Calculations on V_Pd-V_Al divacancy in Pd₂Al₃ (P-3m1) with r²SCAN (remark: not checked against measurements) yield a binding energy for Al vacancy and Pd vacancy (energy cost of separating the pair) of 0.27 eV.